First-principles data

Compound; Symmetry; Theory; Result
FeZnGe₂O₆; C2/c; r2SCAN+U; "n(Zn 3d) per atom summed over filled states 9.9; normalized first moment of the occupied Zn 3d projected density of states about the VBM -6.01 eV; n(Fe 3d) per atom summed over filled states 6.2; normalized first moment of the occupied Fe 3d projected density of states about the VBM -3.37 eV; n(Ge 4s) per atom summed over filled states 0.5; normalized first moment of the occupied Ge 4s projected density of states about the VBM -9.53 eV"
LaMg10Ag2; Fmmm; DFT (r2SCAN); "electric field gradient V_zz at La 3.99 ×10²¹ V/m²; quadrupole asymmetry parameter for lanthanum 0.08; magnitude of C_Q(La) 19.9 MHz; position of the highest-frequency peak in the lanthanum NQR spectrum 4.26 MHz; electric field gradient V_zz at Ag -3.56 ×10²¹ V/m²; quadrupole asymmetry parameter for silver 0.93"
Y2RuZn3; R-3m; DFT (r2SCAN); "modulus of rigidity (G) 48.6 GPa; E 126 GPa; Poisson ratio (ν) 0.29; crystallographic density D_x 7.25 g/cm^3; incompressibility K 101 GPa; elastic anisotropy index Aᵁ 0.65"
Fr2CaSnCl6; Fm-3m; r2SCAN+rVV10; electron effective mass m* 0.75 mₑ
RuLi₂F₆; P4₂/mnm; DFT (r2SCAN); "antiferromagnetic ordering temperature 1.2 K; mean-field ordering temperature 3.3 K; Curie–Weiss θ -6.3 K; magnon energy bandwidth 1.2 meV; maximum spin wave speed c_max 0.56 km s⁻¹"
HgK₂Rb₂As₂; R-3m; hybrid DFT (HSE06); calculated E_g 1.33 eV
NiY₂Ge₃; Pmm2; DFT (r2SCAN); "imaginary dielectric function ε_2 (interband only) at 0.5 eV 32; imaginary dielectric function ε_2 (interband only) at 0.75 eV 34; imaginary dielectric function ε_2 (interband only) at 1 eV 27; imaginary dielectric function ε_2 (interband only) at 1.25 eV 26; imaginary dielectric function ε_2 (interband only) at 1.5 eV 29; imaginary dielectric function ε_2 (interband only) at 2 eV 16"
C₂₆H₂₂N₄O₆; P-1; r2SCAN+rVV10; "minimum hydrogen–oxygen bond distance d_min 0.98 angstrom; minimum carbon–hydrogen bond distance d_min 1.08 angstrom; minimum carbon–nitrogen bond distance d_min 1.33 angstrom; minimum carbon–oxygen bond distance d_min 1.36 angstrom"